DFT results

hexagonal SrIr3Zn2 (P6/mmm, hexagonal) | SevenNet-0 (machine-learned potential) | volume: 18.1 Å³ per atom
cubic VRh3 (Pm-3m, cubic), +1.6% equibiaxial strain in (111) | r2SCAN | lattice constant a: 3.809 Å | density: 10.81 g/cm³ | mean distance to the nearest neighbour: 2.672 Å | shortest distance from V to its first shell of neighbours: 2.672 Å | longest distance from V to its first shell of neighbours: 2.715 Å | strain normal to the (111) plane: -0.792 %; vs experimental value: unstrained VRh3 (L1_2, Pm-3m): a = 3.795 Å